With DFT-LDA, we obtain for Hg4SrZn3O8 in R-3m, rhombohedral (remark: doubtful: it includes the strain energy of another functional's geometry) an energy of mixing from HgZnO2 and HgSrO2 in the R-3m structure of 54.11 meV/atom. Calculations on Hg2SrZnO4 in P2/m with PBE0 (remark: doubtful: it includes the strain energy of another functional's geometry) yield an energy of mixing from HgZnO2 and HgSrO2 in the R-3m structure of 74.86 meV/atom.